Calculated properties

compound & case & method & remark & result \\
\hline
an isolated pair of neutral Co and Xe atoms & lowest electronic state found, head-on collision, by centre-of-mass energy & scalar-relativistic MP2 & not checked against measurements; less sure, as one determinant describes the pair poorly; far from CCSD(T), as second order isn't enough & distance of closest approach (at 3 eV) 1.813 Å \\
isolated system of one neutral chlorine atom and one neutral rubidium atom & lowest electronic state found, head-on collision, by centre-of-mass energy & scalar-relativistic CCSD(T) & not checked against measurements & distance of closest approach (at 1000 eV) 0.534 Å \\
isolated system of one neutral strontium atom and one neutral tantalum atom & lowest electronic state found, head-on collision, by centre-of-mass energy & scalar-relativistic MP2 & not checked against measurements; lacks spin-orbit coupling, which matters here & distance of closest approach (at 3 eV) 1.999 Å; distance of closest approach (at 10 eV) 1.726 Å; distance of closest approach (at 30 eV) 1.470 Å; distance of closest approach (at 100 eV) 1.183 Å \\
an isolated pair of neutral Te and Pb atoms & lowest electronic state found, head-on collision, by centre-of-mass energy & scalar-relativistic PBE0 & not checked against measurements; lacks spin-orbit coupling, which matters here & distance of closest approach (at 1 eV) 2.035 Å; distance of closest approach (at 3 eV) 1.964 Å; distance of closest approach (at 10 eV) 1.805 Å; distance of closest approach (at 30 eV) 1.584 Å; distance of closest approach (at 100 eV) 1.301 Å \\
isolated system of one neutral phosphorus atom and one neutral mercury atom & lowest electronic state found, head-on collision, by centre-of-mass energy & scalar-relativistic LDA & not checked against measurements & distance of closest approach (at 1 eV) 1.926 Å; distance of closest approach (at 3 eV) 1.785 Å; distance of closest approach (at 10 eV) 1.569 Å; distance of closest approach (at 30 eV) 1.334 Å; distance of closest approach (at 100 eV) 1.064 Å; distance of closest approach (at 300 eV) 0.833 Å \\
isolated system of one neutral rubidium atom and one neutral tantalum atom & lowest electronic state found, head-on collision, by centre-of-mass energy & scalar-relativistic Hartree-Fock & not checked against measurements & distance of closest approach (at 300 eV) 0.939 Å; distance of closest approach (at 1000 eV) 0.688 Å; distance of closest approach (at 3000 eV) 0.509 Å \\
an isolated pair of neutral Be and Te atoms & lowest electronic state found, head-on collision, by centre-of-mass energy & scalar-relativistic CCSD(T) & not checked against measurements & distance of closest approach (at 1000 eV) 0.3747 Å; distance of closest approach (at 3000 eV) 0.2334 Å \\
isolated system of one neutral lanthanum atom and one neutral lutetium atom & lowest electronic state found, head-on collision, by centre-of-mass energy & scalar-relativistic ωB97M-V & not checked against measurements & distance of closest approach (at 1000 eV) 0.745 Å; distance of closest approach (at 3000 eV) 0.552 Å \\
isolated system of one neutral chromium atom and one neutral copper atom & lowest electronic state found, head-on collision, by centre-of-mass energy & scalar-relativistic LDA & not checked against measurements & distance of closest approach (at 1 eV) 1.670 Å; distance of closest approach (at 3 eV) 1.571 Å; distance of closest approach (at 10 eV) 1.388 Å; distance of closest approach (at 30 eV) 1.179 Å; distance of closest approach (at 100 eV) 0.935 Å; distance of closest approach (at 300 eV) 0.718 Å \\
isolated system of one neutral krypton atom and one neutral xenon atom & lowest electronic state found, head-on collision, by centre-of-mass energy & scalar-relativistic CCSD(T) & the same calculation in r2SCAN missed its lab check on noble gases' repulsion below 80 eV & distance of closest approach (at 1 eV) 2.846 Å; distance of closest approach (at 3 eV) 2.495 Å; distance of closest approach (at 10 eV) 2.080 Å; distance of closest approach (at 30 eV) 1.675 Å; distance of closest approach (at 100 eV) 1.276 Å; distance of closest approach (at 300 eV) 0.963 Å \\
isolated system of one neutral silicon atom and one neutral gold atom & lowest electronic state found, head-on collision, by centre-of-mass energy & scalar-relativistic ωB97M-V & not checked against measurements & distance of closest approach (at 1000 eV) 0.578 Å; distance of closest approach (at 3000 eV) 0.4044 Å \\
isolated system of one neutral vanadium atom and one neutral palladium atom & lowest electronic state found, head-on collision, by centre-of-mass energy & scalar-relativistic PBE0 & not checked against measurements & distance of closest approach (at 1000 eV) 0.598 Å; distance of closest approach (at 3000 eV) 0.414 Å \\
system of two uncharged H atoms in free space & lowest electronic state found, head-on collision, by centre-of-mass energy & scalar-relativistic MP2 & not checked against measurements & distance of closest approach (at 1 eV) 0.3947 Å; distance of closest approach (at 3 eV) 0.3607 Å; distance of closest approach (at 10 eV) 0.2865 Å; distance of closest approach (at 30 eV) 0.1926 Å; distance of closest approach (at 100 eV) 0.0965 Å \\
isolated system of one neutral potassium atom and one neutral hafnium atom & lowest electronic state found, head-on collision, by centre-of-mass energy & scalar-relativistic r²SCAN & not checked against measurements & distance of closest approach (at 300 eV) 0.835 Å; distance of closest approach (at 1000 eV) 0.599 Å; distance of closest approach (at 3000 eV) 0.4262 Å \\
isolated system of one neutral argon atom and one neutral krypton atom & lowest electronic state found, head-on collision, by centre-of-mass energy & scalar-relativistic r²SCAN & this method missed its lab check on noble gases' repulsion below 80 eV & distance of closest approach (at 1000 eV) 0.537 Å; distance of closest approach (at 3000 eV) 0.3621 Å \\
isolated system of one neutral germanium atom and one neutral tungsten atom & lowest electronic state found, head-on collision, by centre-of-mass energy & scalar-relativistic PBE0 & not checked against measurements; lacks spin-orbit coupling, which matters here & distance of closest approach (at 1 eV) 1.856 Å; distance of closest approach (at 3 eV) 1.768 Å; distance of closest approach (at 10 eV) 1.602 Å; distance of closest approach (at 30 eV) 1.391 Å; distance of closest approach (at 100 eV) 1.126 Å \\